Relaxed structures from a DFT study of Cl on O's site next to Zn on Ga's site in Ga2O3 (C2/m)

They can include metastable forms and reference structures, such as a clean host or a free molecule. Learned potentials proposed many of the starting structures, and made any amorphous part.

A periodic cell (ClGa135O203Zn), relaxed in r2SCAN:
340
Lattice="-8.901 -7.5993 11.2827 -7.5146 13.6787 5.6413 -10.8701 -12.1589 -5.6413" pbc="T T T"
O -11.166 -10.648 -4.261
Ga -10.196 -9.132 -3.935
O -7.306 -7.596 -3.43
O -9.686 -9.116 -2.184
O -9.698 -6.079 -2.196
Ga -12.93 -12.153 -1.678
Ga -12.957 -9.118 -1.66
Ga -12.959 -6.082 -1.663
Ga -6.834 -4.556 -1.657
Ga -12.96 -3.043 -1.66
O -11.945 -10.628 -1.387
O -11.959 -7.598 -1.379
O -5.839 -6.074 -1.376
O -11.964 -4.562 -1.38
O -5.836 -3.037 -1.384
Ga -3.921 -3.038 -1.057
Ga -10.052 -7.597 -1.028
Ga -10.058 -4.561 -1.033
Ga -16.182 -3.054 -1.047
O -14.256 -12.128 -0.381
O -14.294 -9.115 -0.361
O -14.293 -6.083 -0.36
O -8.168 -4.559 -0.353
O -14.293 -3.045 -0.357
O -8.168 -1.518 -0.362
O -14.291 -0.009 -0.355
O -8.164 -7.591 -0.346
O -4.086 -1.52 0.331
O -16.348 -10.643 0.366
O -10.213 -9.111 0.368
O -16.351 -7.598 0.359
O -10.221 -6.076 0.365
O -16.348 -4.563 0.357
O -10.225 -3.043 0.361
O -16.346 -1.526 0.357
O -10.225 0.002 0.354
O -16.346 1.508 0.36
Ga -14.454 -13.68 1.022
Ga -14.451 -10.635 1.032
Ga -14.462 -7.602 1.048
Ga -14.461 -4.563 1.047
Ga -8.336 -3.045 1.043
Ga -14.458 -1.525 1.048
Ga -2.198 -1.519 1.039
Ga -8.335 0.008 1.039
Ga -2.205 1.519 1.043
Ga -8.331 -6.074 1.063
Ga -14.455 1.511 1.051
Ga -8.334 3.037 1.054
O -12.537 -10.627 1.365
O -12.551 -7.602 1.368
O -6.421 -6.076 1.376
O -12.551 -4.56 1.371
O -18.672 -3.037 1.37
O -6.428 -3.041 1.358
O -12.548 -1.521 1.373
O -18.671 -0.001 1.369
O -6.428 0.003 1.359
O -12.546 1.518 1.375
O -6.425 3.04 1.372
Ga -5.432 -1.519 1.615
Ga -17.694 -10.643 1.673
Ga -11.551 -9.114 1.668
Ga -17.69 -7.59 1.659
Ga -11.565 -6.082 1.661
Ga -17.681 -4.555 1.663
Ga -5.43 -4.556 1.657
Ga -11.559 -3.042 1.665
Ga -17.681 -1.52 1.664
Ga -11.556 -0.002 1.663
Ga -17.68 1.516 1.668
Ga -5.434 1.52 1.656
Ga -11.552 3.038 1.661
O -14.745 -12.147 2.189
O -14.812 -9.119 2.204
O -8.683 -7.594 2.215
O -14.81 -6.08 2.204
O -8.678 -4.553 2.218
O -14.81 -3.042 2.205
O -8.706 -1.518 2.181
O -14.809 -0.004 2.207
O -2.544 0.001 2.195
O -8.681 1.516 2.213
O -14.804 3.03 2.216
O -2.545 3.041 2.205
O -8.688 4.557 2.207
Cl -16.955 -13.68 3.218
O -11.088 -9.121 3.44
O -17.209 -7.57 3.431
O -11.1 -6.091 3.429
O -17.202 -4.551 3.433
O -4.962 -4.559 3.429
O -11.093 -3.043 3.436
O -17.202 -1.516 3.434
O -4.907 -1.519 3.354
O -11.092 0.001 3.435
O -17.202 1.526 3.438
O -4.963 1.522 3.427
O -11.098 3.051 3.433
O -4.963 4.549 3.439
O -11.09 6.085 3.44
O -4.956 7.588 3.435
O -17.231 -16.756 3.467
O -17.234 -10.603 3.465
Ga -8.247 -1.518 3.943
Ga -14.346 -12.15 3.981
Ga -14.351 -9.118 3.977
Ga -8.215 -7.59 3.987
Ga -14.345 -6.082 3.978
Ga -20.473 -4.553 3.976
Ga -8.214 -4.543 3.999
Ga -14.342 -3.041 3.979
Ga -20.444 -1.52 3.963
Ga -14.342 -0.001 3.981
Ga -8.216 1.506 3.995
Ga -14.341 3.041 3.991
Ga -8.219 4.552 3.981
Ga -14.351 6.086 3.987
Ga -8.217 7.592 3.977
O -19.457 0.003 4.248
O -19.478 -12.149 4.264
O -13.356 -10.634 4.279
O -19.485 -9.108 4.274
O -13.356 -7.602 4.265
O -19.478 -6.072 4.265
O -7.225 -6.069 4.277
O -13.353 -4.562 4.264
O -19.46 -3.044 4.252
O -7.216 -3.015 4.26
O -13.35 -1.521 4.267
O -7.217 -0.021 4.258
O -13.351 1.519 4.269
O -7.228 3.032 4.272
O -13.357 4.567 4.265
O -7.224 6.073 4.264
O -7.221 9.11 4.261
Ga -5.267 -3.018 4.548
Ga -5.268 -0.019 4.547
Ga -11.443 -10.641 4.593
Ga -17.57 -9.066 4.589
Ga -11.445 -7.603 4.596
Ga -17.567 -6.059 4.594
Ga -11.444 -4.572 4.584
Ga -17.558 -3.034 4.593
Ga -11.44 -1.52 4.594
Ga -17.556 0.003 4.595
Ga -11.443 1.531 4.585
Ga -17.56 3.04 4.609
Ga -5.321 3.028 4.606
Ga -11.446 4.566 4.598
Ga -5.313 6.069 4.594
Ga -11.444 7.603 4.598
Ga -17.622 -15.342 4.736
Ga -17.624 -12.017 4.735
O -15.685 -15.232 5.31
O -15.686 -12.126 5.31
O -15.684 -9.111 5.29
O -9.553 -7.607 5.286
O -15.677 -6.076 5.286
O -21.807 -4.562 5.281
O -9.581 -4.591 5.268
O -15.674 -3.038 5.287
O -21.77 -1.548 5.26
O -9.559 -1.52 5.273
O -15.674 0.003 5.288
O -9.581 1.552 5.267
O -15.674 3.043 5.295
O -9.554 4.57 5.285
O -9.551 7.603 5.282
O -9.547 10.637 5.275
O -5.381 -1.519 5.847
O -17.748 -13.678 5.984
O -11.606 -9.125 5.996
O -17.737 -7.59 5.999
O -11.616 -6.096 5.993
O -17.728 -4.56 5.998
O -5.476 -4.555 6.009
O -11.62 -3.043 5.999
O -17.73 -1.519 5.999
O -11.62 0.004 5.999
O -17.73 1.525 6.002
O -11.618 3.059 5.995
O -11.611 6.089 6.001
O -11.608 9.125 5.996
O -17.746 -16.759 6.054
O -17.75 -10.599 6.051
Ga -15.84 -13.677 6.7
Ga -21.974 -12.161 6.684
Ga -15.826 -10.621 6.714
Ga -21.983 -9.117 6.689
Ga -9.719 -9.128 6.686
Ga -15.841 -7.589 6.689
Ga -21.976 -6.079 6.691
Ga -9.719 -6.091 6.686
Ga -15.842 -4.556 6.691
Ga -9.766 -3.07 6.703
Ga -21.964 -3.045 6.674
Ga -15.848 -1.517 6.693
Zn -7.063 -1.521 6.719
Ga -9.766 0.029 6.704
Ga -15.845 1.524 6.697
Ga -9.722 3.051 6.686
Ga -15.842 4.565 6.7
Ga -9.72 6.087 6.688
Ga -9.714 9.122 6.681
O -20.055 -15.201 7.013
O -20.057 -12.159 7.012
O -13.928 -10.635 7.028
O -20.074 -9.11 7.023
O -13.934 -7.597 7.02
O -20.063 -6.079 7.016
O -7.812 -6.096 7.036
O -13.936 -4.559 7.021
O -7.918 -3.155 6.99
O -20.05 -3.052 7.006
O -13.939 -1.517 7.021
O -20.054 0 6.993
O -7.919 0.113 6.99
O -13.936 1.527 7.024
O -7.815 3.055 7.034
O -13.934 4.566 7.025
O -7.81 6.09 7.017
Ga -19.075 -13.68 7.322
Ga -12.938 -12.159 7.305
Ga -19.103 -10.627 7.342
Ga -12.935 -9.113 7.301
Ga -19.072 -7.595 7.305
Ga -12.938 -6.077 7.305
Ga -19.063 -4.564 7.304
Ga -6.822 -4.558 7.316
Ga -12.949 -3.037 7.31
Ga -19.077 -1.523 7.297
Ga -12.949 0.004 7.31
Ga -19.079 1.523 7.299
Ga -12.938 3.046 7.31
Ga -12.941 6.085 7.311
O -22.317 -13.681 7.844
O -22.318 -10.643 7.846
O -22.33 -7.6 7.849
O -10.077 -7.613 7.845
O -16.201 -6.076 7.849
O -22.324 -4.562 7.847
O -16.199 -3.038 7.85
O -22.258 -1.534 7.831
O -10.103 -1.521 7.849
O -10.079 4.573 7.848
O -10.072 7.607 7.845
O -10.054 10.64 7.834
O -16.208 -12.156 7.852
O -16.197 -9.107 7.852
O -10.14 -4.597 7.859
O -16.199 0.003 7.851
O -10.142 1.557 7.859
O -16.199 3.044 7.854
O -18.603 -10.639 9.095
O -24.726 -9.137 9.077
O -12.466 -9.118 9.069
O -18.603 -7.6 9.077
O -24.723 -6.112 9.075
O -12.481 -6.079 9.08
O -18.601 -4.561 9.078
O -12.481 -3.039 9.083
O -18.62 -1.52 9.076
O -12.48 0.002 9.083
O -18.621 1.516 9.076
O -12.484 3.048 9.086
O -12.48 6.091 9.085
Ga -15.73 -9.114 9.624
Ga -21.859 -7.603 9.62
Ga -9.602 -7.611 9.615
Ga -15.73 -6.077 9.621
Ga -21.863 -4.567 9.62
Ga -9.612 -4.577 9.61
Ga -15.731 -3.037 9.623
Ga -21.86 -1.534 9.623
Ga -9.596 -1.521 9.606
Ga -15.732 0.002 9.624
Ga -9.615 1.536 9.61
Ga -15.728 3.044 9.625
Ga -9.609 4.571 9.619
O -20.866 -9.123 9.907
O -14.736 -7.597 9.907
O -20.867 -6.084 9.908
O -8.61 -6.091 9.915
O -14.74 -4.557 9.911
O -20.869 -3.051 9.921
O -8.606 -3.051 9.906
O -14.739 -1.518 9.911
O -20.889 -0.002 9.928
O -14.739 1.522 9.913
O -14.74 4.566 9.914
Ga -18.958 -9.115 10.244
Ga -25.082 -7.624 10.237
Ga -12.823 -7.6 10.227
Ga -18.957 -6.079 10.233
Ga -25.081 -4.615 10.232
Ga -12.829 -4.56 10.237
Ga -18.956 -3.042 10.234
Ga -12.826 -1.519 10.238
Ga -18.967 -0.002 10.235
Ga -12.829 1.524 10.237
Ga -12.83 4.569 10.239
Ga -12.833 7.613 10.249
O -10.935 -7.6 10.919
O -17.068 -6.079 10.924
O -23.196 -4.571 10.933
O -10.936 -4.56 10.926
O -17.07 -3.038 10.925
O -10.927 -1.521 10.921
O -17.072 -0.003 10.922
O -10.938 1.519 10.927
O -17.068 3.033 10.923
O -10.941 4.563 10.927
O -12.993 -6.078 11.641
O -19.12 -4.563 11.641
O -12.992 -3.039 11.644
O -19.125 -1.521 11.641
O -12.991 -0.004 11.643
O -19.125 1.515 11.639
O -12.995 3.036 11.645
O -12.995 6.078 11.645
Ga -11.103 -3.041 12.326
Ga -17.234 -1.524 12.328
Ga -17.234 1.512 12.326
Ga -23.341 -3.055 12.359
O -21.442 -3.039 12.667
O -15.324 -1.526 12.658
O -21.452 0.001 12.665
O -15.324 1.51 12.658
O -15.325 4.546 12.66
Ga -14.329 -3.044 12.949
Ga -14.329 -0.008 12.946
Ga -14.331 3.029 12.947
Ga -14.333 6.067 12.944
Ga -20.452 -1.517 12.951
O -17.589 -0.006 13.487
O -17.587 3.03 13.484
O -19.987 1.519 14.718
Ga -17.114 3.03 15.255
O -16.12 4.549 15.545
